DFT results

## silver aluminum telluride (AgAlTe2) in I-42d, Fe substitutional on Al (Fe_Al), 1 out of 8
r2SCAN meta-GGA results
total spin magnetic moment of the cell: 5 μ_B
largest on-site spin moment: 3.638 μ_B

## FeB-type TiSi in Pnma, Ag substitutional on Ti (Ag_Ti), 1 out of 16
HISS results
density of states within about 0.4 eV of the Fermi energy: 0.285 states/eV per atom

## Mg-La-Al compound Mg4La5Al in P4/mmm
GGA-PBEsol results
calculated energy gap: 0.00 eV

## (11-20) Zn3S2Se surface in P3m1, slab thickness = 3.9 Å
r2SCAN meta-GGA results
conduction band minimum below the vacuum level: 3.03 eV

## (1 0 0) Sr2Ti2AsSbOF2 surface in I4mm, slab thickness = 6.1 Å
HISS+SOC results
remark: doubtful: this k-mesh is coarse for a metal
electron work function: 2.99 eV

## Na2ScSbTe4 in P2/m, neutral Na vacancy (V_Na) (site 1 of 2), 32-site supercell, all Δμ = 0 relative to the elemental phases
HSE06 hybrid DFT results
remark: doubtful: it includes the strain energy of another functional's geometry
E_f: 2.15 eV

## HgIn4P4S in R3m, Ga substitutional on In (Ga_In) (site 2 of 4), 1 out of 16
r2SCAN meta-GGA results
ΔE_sub: -0.13 eV

## LiNi2Si in Fm-3m, (110) surface, 9.7 Å film
GGA-PBEsol results
specific surface energy: 1.51 J/m^2

## Hf-Au-Zn compound HfAuZn4 in P6/mmm
GGA-PBEsol results
elastic stiffness c33: 206.8 GPa
elastic stiffness c44: 31.73 GPa
Poisson's ratio (Voigt–Reuss–Hill average): 0.325
longitudinal acoustic velocity (polycrystalline average): 4.095 km s⁻¹
aggregate shear-wave velocity VS: 2.084 km s⁻¹
θD from the mean sound velocity: 279.2 K

## platinum nickel germanide (PtNi2Ge4) in R-3m
r2SCAN meta-GGA results
average volume per atom: 15.3 Å3/atom

## gallium tantalum oxide (GaTaO4) in I4_1md, neutral Ta on the Ga site (Ta_Ga), 48-site supercell, all Δμ = 0 relative to the elemental phases
LAK results
remark: doubtful: it includes the strain energy of another functional's geometry
E_f: -0.88 eV

## UO2Br in Cmcm, atomically thin sheet, 1-layer
rVV10 results
conduction band minimum below the vacuum level: 5.74 eV

## Ca-Mg compound Ca4Mg in I4/m, (0 0 1) facet, slab thickness = 10.0 Å
HSE06 hybrid DFT results
density of states within about 0.2 eV of the Fermi energy: 0.872 states/eV per atom

## SrYAgSe3 in P21/m, neutral Y vacancy, 24-atom cell, from the pure elements
SevenNet-0 (machine-learned potential) results
E_f: 6.32 eV

## Fe-Pd-Au compound Fe2Pd8Au in C2/m
GGA-PBEsol results
formation energy from the elements: -0.08 eV per atom

## MgPb2S2Se in P-3m1, neutral Pb on the S site (Pb_S), 24-atom host supercell
r²SCAN+rVV10 results
remark: doubtful: the moment doesn't fit the electron count, so bands are partly filled on this k-mesh
total spin magnetic moment of the cell: 1.889 μ_B
largest on-site spin moment: 0.462 μ_B

## Mg-Ni-Ga compound MgNi6Ga8 in R-3, (10-11) facet, slab thickness = 11.2 Å
r2SCAN meta-GGA results
density of states within about 0.2 eV of the Fermi energy: 0.353 states/eV per atom

## YZr2Ga in Cmcm, (110) surface, 8.3 Å film
HSE06 hybrid DFT results
remark: doubtful: it includes the strain energy of another functional's geometry
specific surface energy: 1.56 J/m^2

## Sn3Te in P4/mmm, (110) surface, 6.1 Å film
r²SCAN+SOC results
remark: doubtful: it includes the strain energy of another functional's geometry
specific surface energy: 0.27 J/m^2

## Ba-Ag-In compound BaAg2In2 in P4/nmm
WC results
calculated energy gap: 0.00 eV

## Ti-Rh compound TiRh3 in Pm-3m, Sr substitutional on Rh (Sr_Rh), 1 out of 24
GGA-PBEsol results
ΔE_sub: 3.54 eV

## titanite-type CaGe2O5 in C2/c, Re substitutional on Ca (Re_Ca), 16.7% Re doping
r2SCAN meta-GGA results
lattice parameter a: 6.487 angstrom
cell parameter along the b axis: 8.804 angstrom
lattice parameter c: 6.923 angstrom
mean dopant–neighbour distance over the 7 closest atoms: 2.411 angstrom
relative variation of the volume per atom: -0.644 %

## Sn3Ge5Si4 in Pm
r2SCAN meta-GGA results
lattice parameter a: 7.119 angstrom
cell parameter along the b axis: 4.105 angstrom
lattice parameter c: 10.10 angstrom
∠(a, c) of the conventional cell: 90.07 °

## Sc4ZrTi6Mn5P8 in Cmm2
SevenNet-l3i5 (machine-learned potential) results
average volume per atom: 14.8 Å3/atom